Computed values

crystal; symmetry; lab value; method; remark; result
C8H9N3; P2_1/c; -; HSE06 hybrid DFT; -; "computed minimum direct band gap 3.82 eV; computed SOC-corrected band gap 3.81 eV"
UAgTl2Se4; P2/m; -; HSE06 hybrid DFT; -; computed minimum direct band gap 0.97 eV
NiSeO2; P1; -; HSE06 hybrid DFT; -; computed minimum direct band gap 2.54 eV
TiSr4N4; P-1; -; HSE06 hybrid DFT; -; "computed minimum direct band gap 2.13 eV; computed SOC-corrected band gap 1.94 eV"
C12H9N3O2S; P-1; -; r2SCAN+rVV10; -; computed minimum direct band gap 3.19 eV
TiLiK2P2; Ibam; -; HSE06 hybrid DFT; -; computed minimum direct band gap 1.66 eV
NiInB2O6; P-1; -; HSE06 hybrid DFT; -; computed minimum direct band gap 2.10 eV
PuMgBr6; P-31m; -; HSE06 hybrid DFT; -; computed minimum direct band gap 2.04 eV
V4TiMnO12; C2; -; HSE06 hybrid DFT; -; computed minimum direct band gap 2.47 eV
TiGeO4; P2_1/c; -; GW (G0W0 from r2SCAN); -; "computed minimum direct band gap 3.48 eV; quasiparticle weight at the valence band maximum 0.74; QP weight at the CBM 0.75; computed SOC-corrected band gap 3.48 eV; computed lowest direct bandgap including spin-orbit interaction 3.48 eV"
SrLiAsS3; P2_1/c; -; HSE06 hybrid DFT; -; "computed minimum direct band gap 2.65 eV; computed SOC-corrected band gap 2.62 eV"
RuSe2; P21/m; RuSe2 (Pa-3): optical gap = 1.0 eV (298 K); HSE06 hybrid DFT; -; "computed minimum direct band gap 0.68 eV; computed SOC-corrected band gap 0.37 eV; computed lowest direct bandgap including spin-orbit interaction 0.71 eV"
EuCs3Sb2O6; P-3m1; -; HSE06 hybrid DFT; -; computed minimum direct band gap 2.46 eV
Nb2Br8Cl; P-1; -; r2SCAN+rVV10; -; computed minimum direct band gap 0.33 eV
ZrAgF5; Immm; -; HSE06 hybrid DFT; -; "computed minimum direct band gap 5.32 eV; computed SOC-corrected band gap 4.90 eV"
thallium zinc phosphate; P2_1; -; r2SCAN meta-GGA; -; "computed minimum direct band gap 4.30 eV; computed SOC-corrected band gap 4.00 eV"
Rb3InBi2; Ibam; -; HSE06 hybrid DFT; -; "computed minimum direct band gap 0.66 eV; computed SOC-corrected band gap 0.12 eV; computed lowest direct bandgap including spin-orbit interaction 0.12 eV"
OsCu3Cl8; C222; -; HSE06 hybrid DFT; -; computed minimum direct band gap 0.40 eV
CuYCaS3; Pnma; -; r2SCAN meta-GGA; -; computed minimum direct band gap 1.52 eV
FePrNaH6; P3m1; -; HSE06 hybrid DFT; 4f levels left out; computed minimum direct band gap 2.97 eV
SnCoCuS4; Imma; -; HSE06 hybrid DFT; -; "computed minimum direct band gap 1.39 eV; computed SOC-corrected band gap 1.39 eV; computed lowest direct bandgap including spin-orbit interaction 1.39 eV"
K2BeSnS4; I-4; -; HSE06 hybrid DFT; -; "computed minimum direct band gap 3.45 eV; computed SOC-corrected band gap 3.45 eV; computed lowest direct bandgap including spin-orbit interaction 3.45 eV"
FeCaTeO6; P-31c; -; HSE06 hybrid DFT; -; "computed minimum direct band gap 1.75 eV; computed SOC-corrected band gap 1.62 eV"
La2SrS2F4; I4/mmm; -; HSE06 hybrid DFT; -; "computed minimum direct band gap 2.74 eV; computed SOC-corrected band gap 2.69 eV"
CeNaBrCl4; C2/m; -; HSE06 hybrid DFT; -; "computed minimum direct band gap 2.63 eV; computed SOC-corrected band gap 2.45 eV; computed lowest direct bandgap including spin-orbit interaction 2.45 eV"
Rb2Mg3HgF12; R-3m; -; HSE06 hybrid DFT; -; "computed minimum direct band gap 1.69 eV; computed SOC-corrected band gap 1.68 eV"
K2Ge2Se5; P2_1/m; -; HSE06 hybrid DFT; -; "computed minimum direct band gap 2.94 eV; computed SOC-corrected band gap 2.90 eV"
half-Heusler BiCoZr; -; -; GW (G0W0 from r2SCAN); -; "computed minimum direct band gap 1.71 eV; quasiparticle weight at the valence band maximum 0.68; QP weight at the CBM 0.70; computed SOC-corrected band gap 1.08 eV; computed lowest direct bandgap including spin-orbit interaction 1.63 eV"
C15H8BrNS2; P-1; -; HSE06 hybrid DFT; -; "computed minimum direct band gap 2.84 eV; computed SOC-corrected band gap 2.84 eV"
TiBa4As4; P-43n; -; HSE06 hybrid DFT; -; "computed minimum direct band gap 1.62 eV; computed SOC-corrected band gap 1.57 eV"
AuBiCl6; P-1; -; HSE06 hybrid DFT; -; "computed minimum direct band gap 2.77 eV; computed SOC-corrected band gap 2.73 eV; computed lowest direct bandgap including spin-orbit interaction 2.75 eV"
EuKGeS4; P2_1; band gap = 1.71 eV (monoclinic); HSE06 hybrid DFT; -; computed minimum direct band gap 0.82 eV